Computed values

When 3C-SiC (F-43m) with Bi on 3.12% of the Si sites (1.5×10²¹ cm⁻³) (periodic array of neutral dopants, at the undoped r2SCAN lattice, no spin-orbit coupling) is calculated with LAK on r2SCAN geometries (remark: not checked against measurements), the carrier group velocity at the Fermi surface divided by that of the pristine host band, corrected for the array's zone folding is 0.99, the spectral weight of the unfolded band at the Fermi surface is 97 %, the Bi contribution to the band at the Fermi level is 4.7 % and the projected weight of the undoped band on the atom to be replaced, at the Fermi surface is 2.3 %.

We ran DFT (r2SCAN) on substitutional Ge_(1−x)Si_x (Fd-3m, x = 3.12%, [Si] = 1.4×10²¹ cm⁻³) (neutral dopants arranged periodically, fixed undoped r2SCAN cell, without spin-orbit interaction, E_c evaluated at L) (remark: not checked against measurements) and found that its doped-to-undoped conduction band velocity ratio at the filling level for one electron per dopant, corrected for supercell band folding is 0.99, its fraction of spectral weight remaining in the unfolded conduction band at the one-electron-per-dopant filling level is 99 %, its Si-derived fraction of the conduction band (CB) at the nominal Fermi level for one electron per impurity is 2.5 % and its percentage contribution of the replaced atom to the undoped conduction band, at the level it would fill to if each dopant gave one electron is 3.1 %.

We ran LAK on r2SCAN geometries on 4H-SiC (P63mc) doped with phosphorus to 1.3×10²¹ cm⁻³ (2.78% of the silicon sites) (neutral dopant in a periodic supercell, quasi-cubic site with 4 C neighbors, undoped r2SCAN lattice parameters, 3m site symmetry, without SOC) (remark: not checked against measurements; another form is close in energy, and other methods may prefer it) and found that its carrier group velocity at the Fermi surface divided by that of the pristine host band, corrected for the array's zone folding is 0.98, its spectral weight of the unfolded band at the Fermi surface is 93 %, its P contribution to the band at the Fermi level is 5.8 % and its projected weight of the undoped band on the atom to be replaced, at the Fermi surface is 1.9 %.

We ran HSE06 on r2SCAN geometries on SiGe:P (F-43m, N_P = 8.7×10²⁰ cm⁻³, 3.7% of Si sites) (periodically doped ordered alloy, neutral impurities, r2SCAN cell parameters from before doping, excluding SOC) (remark: not checked against measurements) and found that its carrier group velocity at the Fermi surface divided by that of the pristine host band, corrected for the array's zone folding is 0.97, its spectral weight of the unfolded band at the Fermi surface is 95 %, its P contribution to the band at the Fermi level is 6.0 % and its projected weight of the undoped band on the atom to be replaced, at the Fermi surface is 1.7 %.

We ran HSE06 on r2SCAN geometries on SiGe:Bi (F-43m, N_Bi = 7.3×10²⁰ cm⁻³, 3.12% of Ge sites) (periodically doped ordered alloy, neutral impurities, r2SCAN cell parameters from before doping, excluding SOC) (remark: not checked against measurements) and found that its carrier group velocity at the Fermi surface divided by that of the pristine host band, corrected for the array's zone folding is 1.04, its spectral weight of the unfolded band at the Fermi surface is 71 %, its Bi contribution to the band at the Fermi level is 7.8 % and its projected weight of the undoped band on the atom to be replaced, at the Fermi surface is 1.7 %.

We ran TASK on r2SCAN geometries on 3C-SiC (F-43m) with Al on 1.56% of the Si sites (7.6×10²⁰ cm⁻³) (periodic array of neutral dopants, at the undoped r2SCAN lattice, no spin-orbit coupling) (remark: not checked against measurements) and found that its carrier group velocity at the Fermi surface divided by that of the pristine host band, corrected for the array's zone folding is 0.91, its spectral weight of the unfolded band at the Fermi surface is 86 %, its Al contribution to the band at the Fermi level is 1.9 % and its projected weight of the undoped band on the atom to be replaced, at the Fermi surface is 0.4 %.

We ran LAK on r2SCAN geometries on a 3C-SiC crystal (F-43m) with 1.8×10²¹ bismuth atoms per cubic centimeter incorporated on 3.7% of its carbon sites (non-SOC calculation, ordered array of neutral impurities, host at its undoped r2SCAN lattice constants) (remark: not checked against measurements; the mass is rough, as the band is strongly mixed) and found that its carrier group velocity at the Fermi surface divided by that of the pristine host band, corrected for the array's zone folding is 1.04.

When Si3Ge in the P-4m2 structure with 12.5% Te occupancy of the Ge sublattice (1.5×10²¹ cm⁻³) (periodically doped ordered alloy, neutral impurities, r2SCAN cell parameters from before doping, excluding SOC) is calculated with HSE06 on r2SCAN geometries (remark: not checked against measurements), the carrier group velocity at the Fermi surface divided by that of the pristine host band, corrected for the array's zone folding is 0.96, the spectral weight of the unfolded band at the Fermi surface is 70 %, the Te contribution to the band at the Fermi level is 14 % and the projected weight of the undoped band on the atom to be replaced, at the Fermi surface is 4.4 %.

When In2O3 (Ia-3) with Tl on 6.25% of the In sites (1.9×10²¹ cm⁻³) (periodic array of neutral dopants, site beside 6 O, at the undoped r2SCAN lattice, site symmetry 2, no spin-orbit coupling) is calculated with DFT (r2SCAN) (remark: not checked against measurements; another form is close in energy, and other methods may prefer it), the doped-to-undoped conduction band velocity ratio at the filling level for one electron per dopant, corrected for supercell band folding is 0.96, the fraction of spectral weight remaining in the unfolded conduction band at the one-electron-per-dopant filling level is 87 %, the Tl-derived fraction of the conduction band (CB) at the nominal Fermi level for one electron per impurity is 14 % and the percentage contribution of the replaced atom to the undoped conduction band, at the level it would fill to if each dopant gave one electron is 3.4 %.

When InGaZnO4 (R3m) with Hf on 6.25% of the Zn sites (7.7×10²⁰ cm⁻³) (crystal with Ga and Zn in separate layers, periodic array of neutral dopants, at the undoped r2SCAN lattice, no spin-orbit coupling) is calculated with DFT (r2SCAN) (remark: not checked against measurements), the carrier group velocity at the Fermi surface divided by that of the pristine host band, corrected for the array's zone folding is 1, the spectral weight of the unfolded band at the Fermi surface is 99 %, the Hf contribution to the band at the Fermi level is 0.5 % and the projected weight of the undoped band on the atom to be replaced, at the Fermi surface is 0.5 %.

When bulk InAs (F-43m) in which Te substitutes for 6.25% of the As (N_Te = 1.1×10²¹ cm⁻³) (periodically arranged neutral impurities, cell dimensions from r2SCAN+rVV10 for the undoped crystal, no spin-orbit interaction) is calculated with DFT (r2SCAN) (remark: not checked against measurements), the carrier group velocity at the Fermi surface divided by that of the pristine host band, corrected for the array's zone folding is 1, the spectral weight of the unfolded band at the Fermi surface is 98 %, the Te contribution to the band at the Fermi level is 2.8 % and the projected weight of the undoped band on the atom to be replaced, at the Fermi surface is 2.8 %.

We ran HSE06 on r2SCAN geometries on SiGe:Sn (F-43m, N_Sn = 8.7×10²⁰ cm⁻³, 3.7% of Si sites) (periodically doped ordered alloy, neutral impurities, r2SCAN cell parameters from before doping, excluding SOC) (remark: not checked against measurements) and found that its doped-to-undoped conduction band velocity ratio at the filling level for one electron per dopant, corrected for supercell band folding is 1.01, its fraction of spectral weight remaining in the unfolded conduction band at the one-electron-per-dopant filling level is 99 %, its Sn-derived fraction of the conduction band (CB) at the nominal Fermi level for one electron per impurity is 1.8 % and its percentage contribution of the replaced atom to the undoped conduction band, at the level it would fill to if each dopant gave one electron is 1.7 %.

We ran HSE06 on r2SCAN+rVV10 geometries on 2H-phase WS2 (P63/mmc) with 2.08% P-for-S substitution (dopant concentration 7.7×10²⁰ cm⁻³) (periodically doped bulk layered solid, neutral dopants, cell held at the pristine r2SCAN+rVV10 size and shape, no spin-orbit interaction) (remark: not checked against measurements) and found that its carrier group velocity at the Fermi surface divided by that of the pristine host band, corrected for the array's zone folding is 0.99, its spectral weight of the unfolded band at the Fermi surface is 84 %, its P contribution to the band at the Fermi level is 6.2 % and its projected weight of the undoped band on the atom to be replaced, at the Fermi surface is 0.7 %.

We ran TASK on r2SCAN geometries on Si3Ge (P-4m2) with Al on 2.08% of the Si sites (7.5×10²⁰ cm⁻³) (ordered alloy, periodic array of neutral dopants, site beside 2 Si and 2 Ge, at the undoped r2SCAN lattice, site symmetry mm2, no spin-orbit coupling) (remark: not checked against measurements; another form is close in energy, and other methods may prefer it) and found that its carrier group velocity at the Fermi surface divided by that of the pristine host band, corrected for the array's zone folding is 0.98, its spectral weight of the unfolded band at the Fermi surface is 92 %, its Al contribution to the band at the Fermi level is 2.8 % and its projected weight of the undoped band on the atom to be replaced, at the Fermi surface is 1.4 %.

We ran LAK on r2SCAN geometries on heavily titanium-doped β-Ga2O3 (C2/m) with dopants occupying 8.33% of the gallium sites (3.2×10²¹ atoms/cm³) (neutral dopant in a periodic supercell, site coordinated by 6 O, undoped r2SCAN lattice parameters, without SOC) (remark: not checked against measurements) and found that its doped-to-undoped conduction band velocity ratio at the filling level for one electron per dopant, corrected for supercell band folding is 0.87, its fraction of spectral weight remaining in the unfolded conduction band at the one-electron-per-dopant filling level is 76 %, its Ti-derived fraction of the conduction band (CB) at the nominal Fermi level for one electron per impurity is 14 % and its percentage contribution of the replaced atom to the undoped conduction band, at the level it would fill to if each dopant gave one electron is 4.0 %.

When SiGe (F-43m) with Al on 1.56% of the Si sites (3.7×10²⁰ cm⁻³) (ordered alloy, periodic array of neutral dopants, at the undoped r2SCAN lattice, no spin-orbit coupling) is calculated with DFT (r2SCAN) (remark: not checked against measurements), the carrier group velocity at the Fermi surface divided by that of the pristine host band, corrected for the array's zone folding is 0.98, the spectral weight of the unfolded band at the Fermi surface is 94 %, the Al contribution to the band at the Fermi level is 1.6 % and the projected weight of the undoped band on the atom to be replaced, at the Fermi surface is 0.6 %.

We ran LAK on r2SCAN geometries on a 3C-SiC crystal (F-43m) with 1.5×10²¹ aluminum atoms per cubic centimeter incorporated on 3.12% of its silicon sites (non-SOC calculation, ordered array of neutral impurities, host at its undoped r2SCAN lattice constants) (remark: not checked against measurements) and found that its carrier group velocity at the Fermi surface divided by that of the pristine host band, corrected for the array's zone folding is 0.94, its spectral weight of the unfolded band at the Fermi surface is 86 %, its Al contribution to the band at the Fermi level is 2.9 % and its projected weight of the undoped band on the atom to be replaced, at the Fermi surface is 0.9 %.

We ran HSE06 on r2SCAN geometries on InGaZnO4 in the R3m structure with 11.1% Sn occupancy of the In positions (dopant density 1.4×10²¹ cm⁻³) (crystal with separate Ga and Zn layers, neutral dopants in a periodic supercell, undoped r2SCAN lattice parameters, without SOC) (remark: not checked against measurements) and found that its carrier group velocity at the Fermi surface divided by that of the pristine host band, corrected for the array's zone folding is 1.02, its spectral weight of the unfolded band at the Fermi surface is 97 %, its Sn contribution to the band at the Fermi level is 5.1 % and its projected weight of the undoped band on the atom to be replaced, at the Fermi surface is 2.9 %.

We ran LAK on r2SCAN geometries on 3C-SiC:Bi (F-43m, 0.926% of C sites, [Bi] = 4.5×10²⁰ cm⁻³) (non-SOC calculation, ordered array of neutral impurities, host at its undoped r2SCAN lattice constants) (remark: not checked against measurements; the mass is rough, as the band is strongly mixed) and found that its carrier group velocity at the Fermi surface divided by that of the pristine host band, corrected for the array's zone folding is 1.01.

We ran DFT (r2SCAN) on InGaZnO4 in the R3m structure with 11.1% Hf occupancy of the In positions (dopant density 1.4×10²¹ cm⁻³) (crystal with separate Ga and Zn layers, neutral dopants in a periodic supercell, undoped r2SCAN lattice parameters, C_s site symmetry, without SOC) (remark: not checked against measurements; another form is close in energy, and other methods may prefer it) and found that its carrier group velocity at the Fermi surface divided by that of the pristine host band, corrected for the array's zone folding is 0.97, its spectral weight of the unfolded band at the Fermi surface is 97 %, its Hf contribution to the band at the Fermi level is 1.2 % and its projected weight of the undoped band on the atom to be replaced, at the Fermi surface is 3.0 %.

We ran TASK on r2SCAN geometries on heavily Se-doped ZnO (P6₃mc) at a doping level of 5.9×10²⁰ cm⁻³ (1.39% of O replaced) (non-SOC calculation, ordered array of neutral impurities, host at its undoped r2SCAN lattice constants) (remark: not checked against measurements) and found that its doped-to-undoped conduction band velocity ratio at the filling level for one electron per dopant, corrected for supercell band folding is 1.01, its fraction of spectral weight remaining in the unfolded conduction band at the one-electron-per-dopant filling level is 98 %, its Se-derived fraction of the conduction band (CB) at the nominal Fermi level for one electron per impurity is 0.9 % and its percentage contribution of the replaced atom to the undoped conduction band, at the level it would fill to if each dopant gave one electron is 0.7 %.

When GaAs:Sn (F-43m, N_Sn = 8.1×10²⁰ cm⁻³, 3.7% of Ga sites) (non-SOC calculation, ordered array of neutral impurities, host at its undoped r2SCAN lattice constants) is calculated with TASK on r2SCAN geometries (remark: not checked against measurements; the mass is rough, as the band is strongly mixed), the carrier group velocity at the Fermi surface divided by that of the pristine host band, corrected for the array's zone folding is 0.94.

We ran LAK on r2SCAN geometries on Ge (Fd-3m) with C on 3.12% of the Ge sites (1.4×10²¹ cm⁻³) (periodic array of neutral dopants, at the undoped r2SCAN lattice, no spin-orbit coupling, conduction band edge taken at L) (remark: not checked against measurements) and found that its doped-to-undoped conduction band velocity ratio at the filling level for one electron per dopant, corrected for supercell band folding is 0.93, its fraction of spectral weight remaining in the unfolded conduction band at the one-electron-per-dopant filling level is 71 %, its C-derived fraction of the conduction band (CB) at the nominal Fermi level for one electron per impurity is 6.3 % and its percentage contribution of the replaced atom to the undoped conduction band, at the level it would fill to if each dopant gave one electron is 3.1 %.

When a 3C-SiC crystal (F-43m) with 1.8×10²¹ boron atoms per cubic centimeter incorporated on 3.7% of its carbon sites (non-SOC calculation, ordered array of neutral impurities, host at its undoped r2SCAN lattice constants) is calculated with HSE06 on r2SCAN geometries (remark: not checked against measurements; its carriers are neither clearly free nor bound), the band velocity relative to the undoped band's (corrected for the array's band folding, valence band, at the level that one hole per dopant would reach) is 0.96, the retained spectral weight of the unfolded valence band at the energy corresponding to one hole per dopant is 64 %, the share of the band on B (valence band, at the level that one hole per dopant would reach) is 16 % and the share of the band on the replaced atom before doping (valence band, at the level that one hole per dopant would reach) is 2.7 %.